{"compound": "Ti2SrBa2O7", "space_group": "I4/mmm, no. 139", "method": "r2SCAN with spin–orbit coupling", "hole-band spin splitting [meV]": 0.00, "spin-splitting parameter α of the valence band [eV Å]": 0.00, "conduction-band spin splitting [meV]": 0.00, "spin-splitting parameter α of the conduction band [eV Å]": 0.00}